polar orthorhombic Hf0.5Zr0.5O2 with Ce substituting for 6.25% of the cations (at zero stress, one Hf15Zr15Ce2O64 SQS realization, spatially uniform switching, roles of polar and spacer layers exchanged) was studied in r2SCAN+rVV10 (remark: this method missed its lab check; another path to the same state is lower; real films switch at far lower fields), where its forward intrinsic coercive field (maximum-slope estimate from the switching path) equals 15.7 MV/cm and its intrinsic coercive field from the maximum slope of the switching path, backward equals 15.7 MV/cm.
Within r2SCAN+rVV10, Pca2_1 HfO2:Sc with 6.25% Sc on the cation sublattice and 1.56% compensating plus 3.12% uncompensated V_O on the O sublattice (stress-free, single Hf30Sc2O61 special quasirandom structure, collective polarization reversal through the Pbcm intermediate with oxygen crossing the cation planes) (remark: this method missed its lab check; real films switch at far lower fields) is found to have a forward intrinsic coercive field (maximum-slope estimate from the switching path) of 17.5 MV/cm and an intrinsic coercive field from the maximum slope of the switching path, backward of 16.7 MV/cm.
Within r2SCAN+rVV10, ZrO2:Y (Pca2₁, 6.25% cation-site substitution, 1.56% of O sites vacant for charge balance) (Zr30Y2O63 SQS (one configuration), (111) film strained biaxially by +2%, collective polarization reversal, anions crossing the cation planes, Pbcm-mediated) (remark: this method missed its lab check; real films switch at far lower fields) is found to have a forward intrinsic coercive field (maximum-slope estimate from the switching path) of 16.6 MV/cm and an intrinsic coercive field from the maximum slope of the switching path, backward of 15.5 MV/cm.
polar o-HfO2 co-doped with cation-site V (3.12%) and anion-site N (1.56%) (at zero stress, one Hf31VO63N SQS realization, spatially uniform switching, roles of polar and spacer layers exchanged) was studied in DFT-PBEsol (remark: the same calculation in r2SCAN+rVV10 missed its lab check; real films switch at far lower fields), where its forward intrinsic coercive field (maximum-slope estimate from the switching path) equals 14.4 MV/cm and its intrinsic coercive field from the maximum slope of the switching path, backward equals 13.6 MV/cm.
w-GaN:Lu with Lu at 8.33% of cation sites (+1% biaxially strained (0001) film, disorder represented by a single Ga44Lu4N48 SQS, concerted polarization flip through the flat-layered hexagonal structure) was studied in DFT-PBEsol (remark: the same calculation in r2SCAN+rVV10 missed its lab check; real films switch at far lower fields), where its forward intrinsic coercive field (maximum-slope estimate from the switching path) equals 35.8 MV/cm and its intrinsic coercive field from the maximum slope of the switching path, backward equals 35.8 MV/cm.
polar orthorhombic (Pca21) Hf0.5Zr0.5O2 with In on 3.12% of the cation sites and Ta on 3.12% of the cation sites (stress-free, single Hf15Zr15InTaO64 special quasirandom structure, collective polarization reversal through the Pbcm intermediate with oxygen crossing the cation planes) was studied in DFT-PBEsol (remark: the same calculation in r2SCAN+rVV10 missed its lab check; real films switch at far lower fields), where its forward intrinsic coercive field (maximum-slope estimate from the switching path) equals 16.3 MV/cm and its intrinsic coercive field from the maximum slope of the switching path, backward equals 16.4 MV/cm.
Within DFT-r2SCAN, boron-doped wurtzite AlN (8.33% of cation sites) with dopants only in alternate basal planes (zero stress, Al44B4N48 supercell, homogeneous polarization switching via the layered hexagonal phase) (remark: the same calculation in r2SCAN+rVV10 missed its lab check; real films switch at far lower fields) is found to have a forward intrinsic coercive field (maximum-slope estimate from the switching path) of 33.7 MV/cm and an intrinsic coercive field from the maximum slope of the switching path, backward of 33.7 MV/cm.
Within DFT-PBEsol, polar orthorhombic (Pca21) ZrO2 with Lu on 6.25% of the cation sites and Ta on 6.25% of the cation sites (at zero stress, one Zr28Lu2Ta2O64 SQS realization, spatially uniform switching, roles of polar and spacer layers exchanged) (remark: the same calculation in r2SCAN+rVV10 missed its lab check; another path to the same state is lower; real films switch at far lower fields) is found to have a forward intrinsic coercive field (maximum-slope estimate from the switching path) of 14.1 MV/cm and an intrinsic coercive field from the maximum slope of the switching path, backward of 14.6 MV/cm.
Within DFT-r2SCAN, polar orthorhombic (Pca21) Hf0.5Zr0.5O2 with Gd on 12.5% of the cation sites and Nb on 12.5% of the cation sites (0 GPa, one Hf12Zr12Gd4Nb4O64 quasirandom supercell, spatially uniform +P to −P switching, tetragonal pathway) (remark: the same calculation in r2SCAN+rVV10 missed its lab check; real films switch at far lower fields) is found to have a forward intrinsic coercive field (maximum-slope estimate from the switching path) of 5.9 MV/cm and an intrinsic coercive field from the maximum slope of the switching path, backward of 8.4 MV/cm.
polar orthorhombic (Pca21) Hf0.5Zr0.5O2 with Mn on 6.25% of the cation sites and compensating vacancies on 3.12% of the O sites (stress-free, one quasi-random Hf15Zr15Mn2O62 cell, uniform polarization reversal through the tetragonal structure) was studied in DFT-r2SCAN (remark: the same calculation in r2SCAN+rVV10 missed its lab check; real films switch at far lower fields), where its forward intrinsic coercive field (maximum-slope estimate from the switching path) equals 10.2 MV/cm and its intrinsic coercive field from the maximum slope of the switching path, backward equals 6.1 MV/cm.
polar orthorhombic (Pca21) Hf0.5Zr0.5O2 with La on 6.25% of the cation sites and compensating vacancies on 1.56% of the O sites ((001) film at -3% biaxial strain, one quasi-random Hf15Zr15La2O63 cell, uniform polarization reversal with oxygen crossing the cation planes, through Pbcm) was studied in DFT (LDA) (remark: the same calculation in r2SCAN+rVV10 missed its lab check; real films switch at far lower fields), where its forward intrinsic coercive field (maximum-slope estimate from the switching path) equals 20.6 MV/cm and its intrinsic coercive field from the maximum slope of the switching path, backward equals 18.1 MV/cm.
ZrO2:In (Pca2₁, 6.25% cation-site substitution, 1.56% of O sites vacant for charge balance) (at zero stress, one Zr30In2O63 SQS realization, spatially uniform switching, roles of polar and spacer layers exchanged) was studied in r2SCAN+rVV10 (remark: this method missed its lab check; real films switch at far lower fields), where its forward intrinsic coercive field (maximum-slope estimate from the switching path) equals 8.1 MV/cm and its intrinsic coercive field from the maximum slope of the switching path, backward equals 8.0 MV/cm.
Within r2SCAN+rVV10, ZrO2:Ba (Pca2₁, 6.25% cation-site substitution, 3.12% of O sites vacant for charge balance) (stress-free, single Zr30Ba2O62 special quasirandom structure, collective polarization reversal through the Pbcm intermediate with oxygen crossing the cation planes) (remark: this method missed its lab check; real films switch at far lower fields) is found to have a forward intrinsic coercive field (maximum-slope estimate from the switching path) of 14.5 MV/cm and an intrinsic coercive field from the maximum slope of the switching path, backward of 14.4 MV/cm.
charge-compensated Gd/Ce co-doped polar orthorhombic ZrO2 (Pca2_1) with Gd on 6.25% and Ce on 3.12% of cation sites and vacancies on 1.56% of O sites (at zero stress, one Zr29Gd2CeO63 SQS realization, spatially uniform switching, roles of polar and spacer layers exchanged) was studied in r2SCAN+rVV10 (remark: this method missed its lab check; real films switch at far lower fields), where its forward intrinsic coercive field (maximum-slope estimate from the switching path) equals 7.0 MV/cm and its intrinsic coercive field from the maximum slope of the switching path, backward equals 4.1 MV/cm.
polar orthorhombic (Pca21) Hf0.5Zr0.5O2 with Ge on 6.25% of the cation sites and uncompensated vacancies on 3.12% of the O sites (stress-free, one quasi-random Hf15Zr15Ge2O62 cell, uniform polarization reversal with the polar and spacer layers swapping roles) was studied in DFT-r2SCAN (remark: the same calculation in r2SCAN+rVV10 missed its lab check; real films switch at far lower fields), where its forward intrinsic coercive field (maximum-slope estimate from the switching path) equals 11.1 MV/cm and its intrinsic coercive field from the maximum slope of the switching path, backward equals 6.9 MV/cm.
HfO2:Mg (Pca2₁, 3.12% cation-site substitution, 1.56% of O sites vacant for charge balance) ((111) film, -2% biaxial strain, Hf31MgO63 SQS cell, homogeneous polarization switching with polar and spacer layers interchanged) was studied in DFT-PBEsol (remark: the same calculation in r2SCAN+rVV10 missed its lab check; real films switch at far lower fields), where its forward intrinsic coercive field (maximum-slope estimate from the switching path) equals 13.0 MV/cm and its intrinsic coercive field from the maximum slope of the switching path, backward equals 8.3 MV/cm.
Pca2_1 Hf0.5Zr0.5O2:Ca with 3.12% Ca on the cation sublattice and 1.56% compensating plus 1.56% uncompensated V_O on the O sublattice (stress-free, single Zr16Hf15CaO62 special quasirandom structure, collective polarization reversal through the Pbcm intermediate with oxygen crossing the cation planes) was studied in DFT-r2SCAN (remark: the same calculation in r2SCAN+rVV10 missed its lab check; real films switch at far lower fields), where its forward intrinsic coercive field (maximum-slope estimate from the switching path) equals 17.8 MV/cm and its intrinsic coercive field from the maximum slope of the switching path, backward equals 17.0 MV/cm.
Within r2SCAN+rVV10, polar orthorhombic HfO2 with Si substituting for 6.25% of the cations ((001) film, -1% biaxial strain, Hf30Si2O64 SQS cell, homogeneous polarization switching with polar and spacer layers interchanged) (remark: this method missed its lab check; real films switch at far lower fields) is found to have a forward intrinsic coercive field (maximum-slope estimate from the switching path) of 10.5 MV/cm and an intrinsic coercive field from the maximum slope of the switching path, backward of 11.1 MV/cm.
Within DFT-r2SCAN, polar orthorhombic (Pca21) Hf0.5Zr0.5O2 with Lu on 12.5% of the cation sites and Nb on 12.5% of the cation sites (stress-free, single Hf12Zr12Lu4Nb4O64 special quasirandom structure, collective polarization reversal through the Pbcm intermediate with oxygen crossing the cation planes) (remark: the same calculation in r2SCAN+rVV10 missed its lab check; real films switch at far lower fields) is found to have a forward intrinsic coercive field (maximum-slope estimate from the switching path) of 16.2 MV/cm and an intrinsic coercive field from the maximum slope of the switching path, backward of 16.4 MV/cm.
Within DFT (LDA), polar orthorhombic (Pca21) HfO2 with Gd on 3.12% of the cation sites and Ta on 3.12% of the cation sites (0 GPa, one Hf30GdTaO64 quasirandom supercell, spatially uniform +P to −P switching, tetragonal pathway) (remark: the same calculation in r2SCAN+rVV10 missed its lab check; real films switch at far lower fields) is found to have a forward intrinsic coercive field (maximum-slope estimate from the switching path) of 17.7 MV/cm and an intrinsic coercive field from the maximum slope of the switching path, backward of 17.8 MV/cm.
Within DFT-r2SCAN, polar orthorhombic (Pca21) Hf0.5Zr0.5O2 with Y on 6.25% of the cation sites and compensating vacancies on 1.56% of the O sites ((111) film at -3% biaxial strain, one quasi-random Hf15Zr15Y2O63 cell, uniform polarization reversal with oxygen crossing the cation planes, through Pbcm) (remark: the same calculation in r2SCAN+rVV10 missed its lab check; real films switch at far lower fields) is found to have a forward intrinsic coercive field (maximum-slope estimate from the switching path) of 15.0 MV/cm and an intrinsic coercive field from the maximum slope of the switching path, backward of 14.6 MV/cm.
Within DFT-r2SCAN, polar orthorhombic (Pca21) HfO2 with Sc on 6.25% of the cation sites and F on 3.12% of the anion sites (stress-free, one quasi-random Hf30Sc2O62F2 cell, uniform polarization reversal with the polar and spacer layers swapping roles) (remark: the same calculation in r2SCAN+rVV10 missed its lab check; another path to the same state is lower; real films switch at far lower fields) is found to have a forward intrinsic coercive field (maximum-slope estimate from the switching path) of 18.5 MV/cm and an intrinsic coercive field from the maximum slope of the switching path, backward of 17.7 MV/cm.
Within DFT-PBEsol, polar orthorhombic (Pca21) HfO2 with Ta on 3.12% of the cation sites and N on 1.56% of the anion sites (stress-free, one quasi-random Hf31TaO63N cell, uniform polarization reversal with oxygen crossing the cation planes, through Pbcm) (remark: the same calculation in r2SCAN+rVV10 missed its lab check; real films switch at far lower fields) is found to have a forward intrinsic coercive field (maximum-slope estimate from the switching path) of 20.8 MV/cm and an intrinsic coercive field from the maximum slope of the switching path, backward of 20.7 MV/cm.
Hf0.5Zr0.5O2:Ga (Pca2₁, 6.25% cation-site substitution, 1.56% of O sites vacant for charge balance) (Hf15Zr15Ga2O63 SQS (one configuration), (001) film strained biaxially by -2%, collective polarization reversal, o-t-o path) was studied in r2SCAN+rVV10 (remark: this method missed its lab check; real films switch at far lower fields), where its forward intrinsic coercive field (maximum-slope estimate from the switching path) equals 9.4 MV/cm and its intrinsic coercive field from the maximum slope of the switching path, backward equals 6.0 MV/cm.